RPBE gives Ga at the Σ17 (530)[001] symmetrical tilt grain boundary in body-centred cubic Mo (one segregated atom for every 0.87 nm² of boundary) (remark: the same calculation in r2SCAN missed its lab check) a segregation energy at the most stable site, relative to a substitutional site in bulk Mo (negative = favorable segregation) of -0.38 eV.
DFT-PBEsol gives P at the coincidence interface of Mo(110) with Ti(0001) (one solute atom per 1.05 nm², matched at 15:14 surface cells, rotated by 0.4°, Ti strained by 1.4% and -0.6%) (remark: not checked against measurements; an idealized interface, with no sites tried inside the Ti; the partner has distorted) a segregation energy at the most stable site, relative to a substitutional site in bulk Mo (negative = favorable segregation) of -2.69 eV.
DFT-PBEsol predicts that Hf at the Mo(110)/α-Al2O3(0001) coincidence interface with Al-terminated α-Al2O3 (0.77 nm² of interface per solute atom, surface cell ratio 11:4, relative rotation 7.1°, residual Al2O3 strain 2.4% / -3.9%) (remark: not checked against measurements; an idealized interface, with no sites tried inside the Al2O3; the cell's two interfaces act on each other across the thin layer) has a segregation energy at the most stable site, relative to a substitutional site in bulk Mo (negative = favorable segregation) of -1.74 eV.
DFT-r2SCAN predicts that S at the Mo(110)/TaN(0001) coincidence interface with N-terminated WC-type TaN (1.05 nm² of interface per solute atom, surface cell ratio 15:14, relative rotation 0.4°, residual TaN strain 1.4% / -0.7%) (remark: not checked against measurements; an idealized interface, with no sites tried inside the TaN) has a segregation energy at the most stable site, relative to a substitutional site in bulk Mo (negative = favorable segregation) of -0.93 eV.